{"compound": "one K atom on free-standing pristine monolayer 1T-TiS2", "method": "rev-vdW-DF2 on r2SCAN+rVV10 geometries", "remark": "the same calculation in r2SCAN+rVV10 missed its lab check", "depth of the deepest binding site below the free-atom energy (positive if bound) [eV]": 3.21, "transition-state energy relative to the isolated atom, for passage through the sheet [eV]": 2.61}
{"compound": "bare Si0.75Ge0.25(001)-2×1 surface, epitaxially strained to silicon (−1.0%)", "system": "reaction GeH4(g) → GeH3* + H* (dissociative adsorption) at the two atoms of one dimer (bare Ge and bare Ge), A = 2.36 nm² per surface cell", "method": "transition-state theory on HSE06-D3(BJ)//r2SCAN+rVV10", "remark": "r2SCAN+rVV10 missed its lab check on barriers; one random arrangement of the alloy", "log₁₀ of the first-order rate constant for reaction from the adsorbed state, in s⁻¹, at 800 °C": 9.1, "log₁₀ of the first-order rate constant for reaction from the adsorbed state, in s⁻¹, at 1000 °C": 9.6}
{"compound": "Ta in place of Hf at the 180° domain wall on (010) in polar orthorhombic (Pca21) Hf0.5Zr0.5O2", "system": "with the tetragonal pattern kept and the polar layers in register, cations ordered in planes that alternate along c, charge +1, defect at (0, 0, 0) of the non-polar parent's cell, one defect per 53 Å² of wall", "method": "HSE06 on r2SCAN+rVV10 geometries", "remark": "not checked against measurements; uncorrected for its images' field, which can attract the wall", "defect–domain-wall binding energy (positive = attractive) [eV]": 0.192, "energy difference between the two domains (absolute value) [eV]": 0.001}
{"compound": "Ru(cymene)(tmm) adsorbed on Ru(0001) precovered with 7.5 O per nm²", "system": "1.59 nm² cell, cymene: p-cymene, tmm: trimethylenemethane", "method": "rev-vdW-DF2", "Bader charge on the adsorbate (net) [e]": 0.46, "change in work function due to adsorption [eV]": -1.97, "upper end of the adsorbate's harmonic vibrational spectrum [cm-1]": 3132}
{"compound": "AlPtHf", "space_group": "P-62m, hexagonal", "system": "geometry optimized at the r²SCAN level", "method": "r²SCAN", "resistivity–mean free path product for transport along a, constant-λ approximation [×10⁻¹⁶ Ω m²]": 26.1, "ρλ along the c axis at constant λ [×10⁻¹⁶ Ω m²]": 8.89, "resistivity scaling figure of merit ρλ (constant-λ approximation, from orientation-averaged σ) [×10⁻¹⁶ Ω m²]": 15.9}
{"compound": "the aqueous cleavage of the Hf-O bond of Hf(OH)3-OTi(OH)3 (a cluster model of doped or mixed HfO2) by HF with H3O⁺", "system": "3 further explicit waters, etchant at 1 mol/L, its parts already together, a path on which the metal first binds the new group", "method": "ωB97M-V/SMD//B3LYP-D4", "remark": "this method missed its lab check; in ωB97M-V/SMD it lies below a neighboring minimum, so is no barrier from that side; includes the metal's uptake of water; the metal may hold too few waters; forms with a further bridge, which can be much lower, were left out", "Gibbs free energy of TS2 (2 H transfers) relative to the separated reactants at 25 °C [kJ mol⁻¹]": -93.0}
{"compound": "the gas-phase dissociative electron attachment e⁻ + TiF4(NMe3) → TiF4⁻ + NMe3", "method": "B2GP-PLYP-D3(BJ)//ωB97X-D3(BJ)", "remark": "not checked against measurements", "thermochemical threshold at 0 K [eV]": -0.59}
{"compound": "Rh(CH2CHCH2)3 adsorbed on Rh(111) precovered with 1.9 CH2CHCH2 per nm²", "system": "1.57 nm² cell", "method": "rev-vdW-DF2", "remark": "this method missed its lab check on clean surfaces", "adsorption energy E_ads (negative = bound) [eV]": -1.08}
{"compound": "a free-standing (110) film of 2 cation layers cut from tetragonal (P42/nmc) Hf0.5Zr0.5O2", "system": "indexed on a 3.6 × 3.6 × 5.2 Å cell, Hf and Zr in alternate planes, with 2 H2O taken up on each face per 26 Å² cell", "method": "PBEsol on r2SCAN+rVV10 geometries", "remark": "not checked against measurements", "relative energy ΔE taking the bulk m-phase (P21/c) and isolated H2O at 0 K as zero [meV per cation]": -134.4, "bulk energy of the parent phase with respect to monoclinic P21/c bulk [meV per cation]": 106.6}
{"compound": "clean (001)-oriented monoclinic HfO2 surface", "system": "surface Hf atom (bonded to 5 O, and to 2 Cl of the adsorbate; 0.7 Å below the adsorbate-free surface's top heavy atom) beside reacted TiCl4 (split into Cl3Ti (on Hf and O) and Cl (on Hf)), adsorbed at a surface density of 0.95 × 10¹⁴ per cm²", "method": "HSE06 ΔSCF on r2SCAN+rVV10 geometries", "remark": "its lab check passed, but had no case like this; the surface is metastable, as it has a lower form; its calibration, in a metal, may not carry over; other products may be lower; less sure for a transition metal in a compound", "EB(Hf 4f7/2) (adsorbate-free surface E_vac = 0, calibrated to one experimental line) [eV]": 22.20}
{"compound": "sinoite (disilicon dinitride oxide)", "system": "copper atom occupying a silicon lattice site, charge 0, spin 3/2, about C1 symmetry, nucleus: Cu with 1 O at 1.81 Å and 3 N at 1.87 to 1.89 Å, part of the defect and with the most spin", "method": "HSE06", "remark": "transition-metal guests' couplings missed their lab check; much of the isotropic part may be the PAW potential's error; the orbital term is left out, and may be large", "A_iso(⁶³Cu) [MHz]": -151}
{"compound": "titanium diboride", "space_group": "P6/mmm, hexagonal", "system": "vacancy-mediated nickel diffusion, substituting for Ti, as a complex with a vacant Ti site", "method": "optB86b-vdW on r2SCAN geometries", "remark": "not checked against measurements; may not be converged with the cell's size", "solute–vacancy binding energy (positive = attractive) [eV]": 0.10}
{"compound": "diamond cubic elemental silicon", "system": "complex formed by substitutional nitrogen and substitutional gold, charge +1, spin 1/2, about C1 symmetry, nucleus: Si with 3 Si at 2.32 to 2.37 Å and 1 Au at 2.42 Å, 4.07 Å from the atom with the most spin", "method": "PBEsol on HSE06 geometries", "net spin within the atom's Voronoi cell [electrons]": 0.127}
{"compound": "gaseous VH3⁺", "system": "quartet, rearranged, cation of: vanadium trihydride", "method": "ωB97X-D3(BJ)", "stockholder (Hirshfeld) charge on V [e]": 0.91, "least positive Hirshfeld partial charge among the hydrogen atoms [e]": -0.10, "highest net charge on an individual hydrogen atom from Hirshfeld population analysis [e]": 0.11, "spin population (Hirshfeld) of the vanadium atom": 2.97, "lowest Hirshfeld spin population on a single H atom": -0.02, "most positive spin population of an individual hydrogen atom from Hirshfeld analysis": 0.03}
{"compound": "bare TiN(100)", "system": "reaction Ru(EtCp)2 → C14H17Ru* + H* (by C-H scission, on the surface's metal atoms; Ru(EtCp)2 = bis(ethylcyclopentadienyl)ruthenium) at a full inhibitor layer of bis(dimethylamino)dimethylsilane (bound by SiMe2(NMe2)2 → SiC4H12N* + C2H6N*; 1.1 per nm²), less one molecule per cell,, 1.78 nm² cell", "method": "r2SCAN+rVV10", "remark": "not checked against measurements", "adsorbed-product state energy with respect to the isolated reactants [eV]": -1.38}
{"compound": "the gas-phase dissociative electron attachment e⁻ + HfI(NMe2)3 → HfI(NMe2)2 + NMe2⁻", "method": "PBE0-D3(BJ)//ωB97X-D3(BJ)", "remark": "not checked against measurements", "thermochemical threshold at 0 K [eV]": 3.73}